Simulation summary

Formula; Case; Functional; Remark; Result
hexagonal wurtzite Al0.75Sc0.25N with compensating cation and N vacancies at sublattice site fractions of 4.17% and 4.17% respectively; zero stress, one Al34Sc12N46 special quasirandom structure (SQS); HSE06 hybrid DFT; this method missed its lab check; calculated E_gap (counting any defect levels) 2.9 eV
Pca2₁ ZrO2 with 12.5% Ga on cation sites and 6.25% F on anion sites; zero stress, one Zr28Ga4O60F4 special quasirandom structure (SQS); HSE06 hybrid DFT; not checked against measurements; calculated E_gap (counting any defect levels) 5.7 eV
wurtzite AlN co-doped with Ca (8.33% of cation sites) and Ti (8.33% of cation sites); zero stress, single Al40Ca4Ti4N48 SQS, homogeneous polarization switching via the nonpolar h-BN-like phase; HSE06 on r²SCAN+rVV10 geometries; -; calculated E_gap (at the transition state) 2.4 eV
tetragonal P42/nmc phase of ZrO2 with Y (3.12% of cation sites) and Sc (3.12% of cation sites), charge-balanced by vacancies on 1.56% of the O sublattice; zero stress, one Zr30YScO63 special quasirandom structure (SQS); HSE06 on r²SCAN+rVV10 geometries; not checked against measurements; calculated E_gap (counting any defect levels) 5.6 eV